Al5P4As [I-4m2] | DFT-r2SCAN | hole mass (harmonic mean over directions): 0.380 m_e
BaLaCu2Ge2 [P4mm] | BEEF-vdW | volume: 24.3 Å³/atom
W2YB6 [P6/mmm] | DFT-PBEsol | calculated band gap: 0.00 eV
AuMgSrSi2 [I-4m2] | SG4 | volume: 19.9 Å³/atom
CoGeSTe [Cm], in the unit cell of SnGeSTe | optB86b-vdW | magnetic moment: 0.21 μB/atom
AlIn2NAs2 [P3m1] | DFT-r2SCAN | volume: 22.0 Å³/atom
PbPd2Mn [Fm-3m] | DFT-r2SCAN | lattice constant a: 6.513 Å | density: 11.42 g/cm³ | mean distance to the nearest neighbour: 2.820 Å | shortest distance from Pd to its first shell of neighbours: 2.820 Å | longest distance from Pd to its first shell of neighbours: 2.820 Å
Au3Mg [I4/mmm], in the unit cell of TiAu3 | DFT-r2SCAN | resistivity at 300 K: 5.7 μΩ cm